r²SCAN molecular dynamics gives the recoil ejection of Ti from the surface of bare TiN(111), ending in Ti (individual trajectory of titanium recoiling perpendicularly outward from the very top of the slab, initial kinetic energy 7.34 eV, 3 Ti–N bonds to the surface, 0 K, 0.93 nm² cell) a rise of the Ti (at 9.78 fs) of 0.52 Å, a rise of the Ti (at 21.21 fs) of 1.05 Å, a rise of the Ti (at 34.05 fs) of 1.59 Å, a rise of the Ti (at 45.49 fs) of 2.03 Å, a rise of the Ti (at 60.27 fs) of 2.57 Å and a rise of the Ti (at 73.88 fs) of 3.01 Å.
RPBE//rev-vdW-DF2 predicts that Si3H8* dissociation to SiH3SiH2* and SiH3* on the mixed Ni/Si termination of NiSi(010) (b < a < c setting) (remark: not checked against measurements; an adsorbate has partly split; a pose with a barely broken bond is lower) has a reaction energy (each species adsorbed separately) of -0.87 eV.
r²SCAN ΔSCF on r²SCAN+rVV10 geometries gives a C atom (bonded to 3 H and N; one of 3 alike) of intact adsorbed AlH3(NMe3) on clean Cu(111) (areal coverage of 1.14 per square nanometer) (remark: not checked against measurements; at best metastable, as a reacted form is lower; the hole is probably overscreened in this small cell; a charge-transfer final state, so the main line may lie higher) a core-level C 1s binding-energy shift (relative to C bonded to 3 H and N in gaseous AlH3(NMe3), after adding the adsorbate-free surface's work function) of -0.05 eV and a final-state (screening) part of the C 1s shift (relative to C bonded to 3 H and N in gaseous AlH3(NMe3), after adding the adsorbate-free surface's work function) of -1.42 eV.
RPBE//rev-vdW-DF2 predicts that SiH3CH3* → SiH2CH3* + H* on the Ni-terminated (100) surface of δ-Ni2Si (b < a < c setting) with 7.6 CH3/nm² preadsorbed (lateral cell area: 1.05 nm²) (remark: the layer rearranges into a higher form than its reference, and a lower one may exist; the search may have missed a lower arrangement of the layer; getting through the layer probably has a higher barrier; it binds differently on the clean surface) has an energy of the transition state less that on the clean surface, both relative to the gas of 2.58 eV.
DD-r²SCAN predicts that an oxygen-for-arsenic substitution in GaAs (total magnetic moment 0 μB for q = +1 and 1 μB for q = 0) (remark: one charge is never the lowest (negative U); such values missed their lab check) has a relaxation energy (charge +1, from the geometry of charge 0) of 0.45 eV, a Huang Rhys factor (charge +1, from the geometry of charge 0) of 32, an effective phonon energy (charge +1, along the +1/0 configuration coordinate) of 14 meV, a relaxation energy (charge 0, from the geometry of charge +1) of 0.32 eV, a Huang Rhys factor (charge 0, from the geometry of charge +1) of 22 and an effective phonon energy (charge 0, along the +1/0 configuration coordinate) of 14 meV.
RPBE//rev-vdW-DF2 predicts that Sc(MeCp)3 adsorbed on Al/Sc-terminated Al3Sc(111) precovered with 2.5 CH3CH(CH2)CH3 per nm² (2.03 nm² cell) (remark: the same calculation in rev-vdW-DF2 missed its lab check on clean surfaces) has an adsorption energy (negative if bound) of 0.61 eV and a change in adsorption energy from the clean surface (positive if weaker) of 0.74 eV.
r²SCAN+rVV10 predicts that one boron atom on free-standing monolayer hexagonal BN with a four-atom pore made by removing one N and its three neighbours (remark: not checked against measurements; roughly relaxed, and needn't be a minimum or a saddle) has an energy relative to the free atom (held at the neck of the widest channel) of -2.63 eV.
RPBE-D3//r²SCAN+rVV10 gives CH4 over fluorinated c-Y2O3(111) (bixbyite, 9.3 F per nm²) (coverage 0.52 × 10¹⁴ cm⁻², molecular state) (remark: not checked against measurements; one of several forms of this termination) an adsorption energy (negative if bound) of -0.15 eV.
HSE06 ΔSCF on r²SCAN+rVV10 geometries predicts that a surface Hf atom (bonded to 4 O and 2 F, and to N of the adsorbate; 0.9 Å below the adsorbate-free surface's top heavy atom) beside intact adsorbed SiMe2(NMe2)2 on fluorinated monoclinic HfO2(001) with 7.6 × 10¹⁴ bridging F atoms/cm² (areal coverage of 0.95 per square nanometer) (remark: its lab check passed, but had no case like this; one of several forms of this termination; the surface is metastable, as it has a lower form; less sure for a transition metal in a compound) has a core-level Hf 4f7/2 binding-energy shift (relative to the substrate's own line) of 0.12 eV.
HISS predicts that S on C's site next to interstitial C in 4H-SiC in P63mc (on the hexagonal site of C, net spin 1 μB at charge +1 and 0 μB at charge 0, in a metastable form at charge 0) (remark: this method missed its lab check) has a transition level above valence band (+1/0) of 2.02 eV and a transition level below conduction band (+1/0) of 1.66 eV.
r2SCAN meta-GGA gives an O atom (bonded to 1 In, 2 Ga and 1 Zn; to 1 In, 1 Ga and 1 Zn without the defect; 2.60 Å from the defect) at interstitial H (charge -1; as H on metal; nearest metals Ga at 1.6 Å, Ga at 1.8 Å, Ga at 2.8 Å, In at 3.0 Å and Ga at 3.2 Å) in amorphous In-Ga-Zn oxide (In:Ga:Zn = 1:2:1) (remark: not checked against measurements; a learned potential made the glass; usually not the lowest form at this charge; without the cell's charged background, about 0.2 eV higher per unit of positive charge; with the core hole its sign may differ) an initial-state O 1s binding-energy shift (relative to its element's mean in the defect-free film) of -0.29 eV and an initial-state O 1s binding-energy shift (relative to the same atom without the defect) of -0.27 eV.
HISS predicts that C_i near the SiO2/4H-SiC(1-100) interface (1.1 Å into amorphous SiO2 from interface 1, bonded to 1 C + 1 O at charge +2 and to 1 O + 2 Si at charge -2) (remark: one site in one model; includes a wider rearrangement of the stack; its rebonding leaves an atom further out short of a bond; the defect moves or rebonds away from this site; its depth differs with its charge; the same calculation in HSE06 missed its lab check) has an effective correlation energy U (charge +1) of 0.77 eV and an effective correlation energy U (charge 0) of 0.81 eV.
DD-r²SCAN gives Co on La's site in hexagonal La2O3 in P-3m1 (net spin 3 μB at charge -1 and 2 μB at charge -2, in a metastable form at charge -2) (remark: it has rearranged away from the named sites; one vibration describes it poorly; the host also self-traps holes; such values missed their lab check) an emission width at 0 K (hole capture at charge -2) of 0.40 eV.
r²SCAN-D4//rev-vdW-DF2 gives solid Re(C6H5O)(CO)3 (C6H5O has SMILES [O-]C=C1C=CC=C1) (crystal of discrete molecules packed in P21/c, 4 f.u. in the primitive cell) (remark: the same calculation in rev-vdW-DF2 missed its lab check on differences between like compounds) a static sublimation energy (no vibrations) of 105.1 kJ/mol, a sublimation enthalpy at 298 K of 99.1 kJ/mol and a D4 dispersion part of the static sublimation energy of 49.8 kJ/mol.
HSE06 hybrid DFT gives a strontium-for-aluminum substitution in CuAu-ordered Ga0.5Al0.5As (ordered structure, atoms exchanged with the bulk elements) (remark: not checked against measurements) a formation energy with Fermi level in mid gap of 1.52 eV, a most stable charge with Fermi level in mid gap of -1 e, a formation energy with Fermi level at valence band top (charge 0) of 1.84 eV and a formation energy with Fermi level at valence band top (charge -1) of 2.44 eV.
transition-state theory with Eckart tunneling on ωB97M-V//ωB97X-D3(BJ) gives the reaction of MoF5 with H2O2 to form Mo(OOH)F4 and HF in the gas phase (remark: this method missed its lab check on rates) a log10 of the rate constant in cm³ molecule⁻¹ s⁻¹ (100 °C, high-pressure limit) of -15.1, a log10 of the rate constant in cm³ molecule⁻¹ s⁻¹ (200 °C, high-pressure limit) of -15.0, a log10 of the rate constant in cm³ molecule⁻¹ s⁻¹ (300 °C, high-pressure limit) of -14.9 and a log10 of the rate constant in cm³ molecule⁻¹ s⁻¹ (400 °C, high-pressure limit) of -14.8.